Task: estimate the r²SCAN result for monoclinic Cu2Ni4Y3 in #12.
Answer: absorption of a small sphere in water (400 to 700 nm) 17 μm²/μm³ and absorption of a small sphere in water (700 to 1350 nm) 5.0 μm²/μm³

Q: What does r²SCAN give for tetragonal Rh3RuTi4 in #123?
A: The absorption of a small sphere in water (400 to 700 nm) is 9.0 μm²/μm³ and the absorption of a small sphere in water (700 to 1350 nm) is 6.9 μm²/μm³.

Task: estimate the r²SCAN result for hexagonal AuAgPd3Sr in #187.
Answer: absorption of a small sphere in water (400 to 700 nm) 19 μm²/μm³ and absorption of a small sphere in water (700 to 1350 nm) 4.9 μm²/μm³

Task: estimate the r²SCAN result for hexagonal In3RhCa3Ge2 in #189.
Answer: absorption of a small sphere in water (400 to 700 nm) 16 μm²/μm³ and absorption of a small sphere in water (700 to 1350 nm) 5.5 μm²/μm³

Q: What does r²SCAN give for Pd8ZnIn2 in C2/m?
A: The absorption of a small sphere in water (400 to 700 nm) is 20 μm²/μm³ and the absorption of a small sphere in water (700 to 1350 nm) is 5.1 μm²/μm³.

Task: estimate the r²SCAN result for tetragonal InNi2Zr2 in #136.
Answer: absorption of a small sphere in water (400 to 700 nm) 13 μm²/μm³ and absorption of a small sphere in water (700 to 1350 nm) 4.9 μm²/μm³

Q: What does r²SCAN give for hexagonal CuSmSi in #194?
A: The absorption of a small sphere in water (400 to 700 nm) is 21 μm²/μm³ and the absorption of a small sphere in water (700 to 1350 nm) is 5.5 μm²/μm³.

Task: estimate the r²SCAN result for orthorhombic PdIrMg4La2 in #38.
Answer: absorption of a small sphere in water (400 to 700 nm) 19 μm²/μm³ and absorption of a small sphere in water (700 to 1350 nm) 5.8 μm²/μm³

Task: estimate the r²SCAN result for orthorhombic RhScGe in #62.
Answer: absorption of a small sphere in water (400 to 700 nm) 14 μm²/μm³ and absorption of a small sphere in water (700 to 1350 nm) 5.4 μm²/μm³

Q: What does r²SCAN give for tetragonal PtVTi2C in #123?
A: The absorption of a small sphere in water (400 to 700 nm) is 11 μm²/μm³ and the absorption of a small sphere in water (700 to 1350 nm) is 4.8 μm²/μm³.

Task: estimate the r²SCAN result for hexagonal Rh6LaP4 in #187.
Answer: absorption of a small sphere in water (400 to 700 nm) 11 μm²/μm³ and absorption of a small sphere in water (700 to 1350 nm) 4.7 μm²/μm³

Task: estimate the r²SCAN result for rhombohedral In4Ag2PtBa in #166.
Answer: absorption of a small sphere in water (400 to 700 nm) 18 μm²/μm³ and absorption of a small sphere in water (700 to 1350 nm) 4.5 μm²/μm³

Q: What does r²SCAN give for hexagonal Ta4InS8 in #194?
A: The absorption of a small sphere in water (400 to 700 nm) is 4.4 μm²/μm³ and the absorption of a small sphere in water (700 to 1350 nm) is 9.3 μm²/μm³.

Task: estimate the r²SCAN result for tetragonal Ga2Ir3Ta in #123.
Answer: absorption of a small sphere in water (400 to 700 nm) 13 μm²/μm³ and absorption of a small sphere in water (700 to 1350 nm) 7.3 μm²/μm³

Q: What does r²SCAN give for Pd2ZnIn4 in R-3m?
A: The absorption of a small sphere in water (400 to 700 nm) is 16 μm²/μm³ and the absorption of a small sphere in water (700 to 1350 nm) is 2.4 μm²/μm³.

Q: What does r²SCAN give for tetragonal Pd8Mg2P in #123?
A: The absorption of a small sphere in water (400 to 700 nm) is 17 μm²/μm³ and the absorption of a small sphere in water (700 to 1350 nm) is 4.9 μm²/μm³.